First-principles data

pristine monoclinic HfO2(-111), F atom (bonded to B) of intact adsorbed BF3, coverage 0.76 per nm²; r2SCAN ΔSCF on r2SCAN+rVV10 geometries (remark: its lab check passed, but had no case like this); F 1s core-level binding energy (CLBE, from the surface's pre-adsorption vacuum level, aligned to one measured peak): 691.29 eV